Calculated properties

With ωB97X-D3(BJ), we obtain for the transition state of the gas-phase silylation HfI4 + SiHCl3 → Hf(SiCl3)I3 + HI (singlet path) a r(Hf–I) for the bond being broken of 2.98 Å, a MBO(Hf–I) for the breaking bond of 0.49, a r(H–Si) for the bond being broken of 2.14 Å, a MBO(H–Si) for the breaking bond of 0.12, an incipient Hf–Si bond distance of 2.74 Å and a MBO(Hf···Si) for the bond being formed of 0.61.
With ωB97X-D3(BJ), we obtain for the gas-phase reaction HfI4 + cyclo[OSiH2OSiH2OSiH2OSiH2] → Hf(OSiH2OSiH2OSiH2OSiH2I)I3 (second reactant: a molecular model of a siloxane ring of four Si; surface modeled: silica) (remark: the new group bends back onto the metal, which a surface may not allow) a product Hf-I distance for the bond that was broken of 5.47 Å and a Mayer's bond order for the ruptured hafnium-iodine bond in the reaction product of 0.00.